Calculated properties

Compound  Space group  System  Method  Remark  E_surf [J/m^2]
Cd₅S₂Se₂Te(010) slab  #8  d_slab = 6.4 Å  DFT (r2SCAN)  -  0.39
Nb2Ru  I4/mmm  (001) surface, 4.8 Å film  hybrid DFT (HSE06)  doubtful: it includes the strain energy of another functional's geometry  3.33
intermetallic CaMgY₂(110) slab  #123  d_slab = 10.6 Å  r²SCAN+SOC  -  0.85
intermetallic CoPd₂Ni(112̄0) slab  #160  d_slab = 6.6 Å  EAM (force field)  -  1.83
PbCdSTe  R3m  (11-20) surface, 6.3 Å film  DFT (r2SCAN)  -  0.21
HfRh₃Ge₂ (hafnium rhodium germanide)  #194  (101̄0) face, d_slab = 7.3 Å  DFT (r2SCAN)  -  1.93
TaNb₂VN₄ (tantalum niobium vanadium nitride)  #187  (112̄0) face, d_slab = 5.8 Å  DFT-PBEsol  -  3.14
intermetallic Pd₃In(0001) slab  #194  d_slab = 20.4 Å  MACE-MPA-0 (machine-learned potential)  -  1.17
intermetallic Sr₂MgBi₂(110) slab  #36  d_slab = 9.4 Å  hybrid DFT (HSE06)  -  0.72
Hf3Ir2CuAl3  P-62m  (10-10) surface, 6.2 Å film  DFT (LDA)  doubtful: it includes the strain energy of another functional's geometry  2.65
intermetallic ScTa₂Ga₄(101) slab  #139  d_slab = 8.4 Å  DFT (r2SCAN)  -  1.65
intermetallic MgNi₃(0001) slab  #194  d_slab = 6.2 Å  EAM (force field)  -  1.13
CdHg₃ZnSe₅ (cadmium mercury zinc selenide)  #44  (010) face, d_slab = 8.5 Å  PET-MAD-S 1.6 (machine-learned potential)  -  0.26
intermetallic TiTaAl₄(010) slab  #63  d_slab = 12.2 Å  SCAN+rVV10  doubtful: it includes the strain energy of another functional's geometry  2.06
Cs₂Zn₂STe₂(110) slab  #12  d_slab = 12.4 Å  PET-OMat-S (machine-learned potential)  -  0.12
intermetallic MgYAuAg(110) slab  #216  d_slab = 9.7 Å  HSE12+SOC  doubtful: it includes the strain energy of another functional's geometry  1.02